* trigonal Sn4S4Se3Te (P3m1): LDA DOS near EF (about ±0.4 eV) 0.172 states/eV per atom
* IrPdGe (P4/nmm), neutral Pd-on-Ir antisite, 24-atom cell: PBE mean radial displacement of the defect's first coordination shell (positive outward) -0.035 Å, largest atomic shift in the host crystal 0.260 Å